First-principles data

* hR24-WB3 [R-3m], C substituting for B, 1 in 24: optB88-vdW (remark: doubtful: it includes the strain energy of another functional's geometry) substitution energy E_sub 1.36 eV
* orthorhombic silicon diarsenide, Ga on the Si site (site 1 of 2), 1-in-16 replacement: r²SCAN+D4 (remark: doubtful: it includes the strain energy of another functional's geometry) substitution energy E_sub 0.36 eV
* Sn1 V3 [P4/mmm, No. 123], In on the Sn site, 1-in-8 replacement: HSE06 substitution energy E_sub 0.76 eV
* Al1 Co1 Mn2 [F-43m, No. 216], Ag on the Mn site (next to 4 Co and 4 Mn), 1-in-16 replacement: r²SCAN (remark: doubtful: the run may have ended in a false, metastable or unconverged electronic or spin state) substitution energy E_sub 1.39 eV
* ordered Ge0.6875Si0.3125 [Cm, No. 8], Sb on the Ge site (site 8 of 11), 1-in-33 replacement: r²SCAN substitution energy E_sub 1.17 eV
* As3 Ge1 Rh6 Sr1 [P-6m2, No. 187], Sb on the As site, 1-in-9 replacement: PET-MAD-S 1.6 (machine-learned potential) substitution energy E_sub 0.43 eV
* ordered In0.875Al0.125Sb [P1, No. 1], Pb on the In site (site 7 of 7), 1-in-14 replacement: GGA-PBEsol (remark: doubtful) substitution energy E_sub 0.69 eV
* Nb2 Te1 [P4/nmm, No. 129], S on the Te site, 1-in-8 replacement: HSE06+D3(BJ) substitution energy E_sub -1.23 eV
* Cu1 Pd9 Zr2 [P4/mmm, No. 123], Hf on the Zr site, 1-in-4 replacement: PET-OMat-S (machine-learned potential) substitution energy E_sub -0.19 eV
* H3 N1 Na1 O3 P1 [P6_3, No. 173], Sr on the Na site, 1-in-6 replacement: SG4 substitution energy E_sub 1.03 eV
* Ag2 Mg1 Se4 Sn1 [I-4, No. 82], Pb on the Ag site (site 2 of 2), 1-in-8 replacement: r²SCAN+SOC (remark: doubtful: it includes the strain energy of another functional's geometry) substitution energy E_sub 0.72 eV
* ordered Mg0.5Zn0.5Ni2 [F-43m, No. 216], Ag on the Zn site, 1-in-4 replacement: SG4 substitution energy E_sub 0.34 eV
* C5 Ge1 Si5 Sn1 [P3, No. 143], vanadium on the Si site (site 1 of 3), 1-in-15 replacement: GGA-PBEsol substitution energy E_sub 1.76 eV
* Mg1 Pt1 Sc1 [P31m, No. 157], Pd on the Pt site (next to 6 Mg and 3 Sc), 1-in-18 replacement: GGA-PBEsol substitution energy E_sub 0.70 eV
* KGaH [C2/m], Rb substituting for K, 1 in 24: HSE06 (remark: doubtful: it includes the strain energy of another functional's geometry) substitution energy E_sub -0.12 eV
* MnP-type platinum silicide, Zr on the Pt site, 1-in-16 replacement: GGA-PBEsol substitution energy E_sub 0.78 eV
* lead dioxide [Pnma, No. 62], Re on the Pb site, 1-in-8 replacement: r²SCAN (remark: doubtful) substitution energy E_sub -4.00 eV
* ordered Sn0.5Ge0.5Te [Cm, No. 8], Sb on the Sn site (site 3 of 4), 1-in-12 replacement: r²SCAN+rVV10+SOC (remark: doubtful: it includes the strain energy of another functional's geometry) substitution energy E_sub 1.00 eV
* Ag3SiF7 [Cm], Au substituting for Ag (3-fold site), 1 in 9: GGA-PBEsol substitution energy E_sub 1.11 eV
* 2H-silver, substitutional Sn dopant, 1-in-36 replacement: MACE-MPA-0 (machine-learned potential) substitution energy E_sub -0.10 eV
* rocksalt gallium nitride, Li on the Ga site, 1-in-27 replacement: LDA (remark: doubtful: it includes the strain energy of another functional's geometry) substitution energy E_sub 0.63 eV
* D022 VAl3 [I4/mmm], Ca substituting for V, 1 in 9: vdW-DF2 substitution energy E_sub 1.92 eV
* Mg1 Ni2 P2 [I4/mmm, No. 139], Mn on the Ni site, 1-in-10 replacement: HSE06 (remark: doubtful: it includes the strain energy of another functional's geometry) substitution energy E_sub 1.83 eV
* hexagonal tricobalt nitride, O on the N site, 1-in-6 replacement: HSE06 (remark: doubtful: the cell isn't fully relaxed) substitution energy E_sub -2.62 eV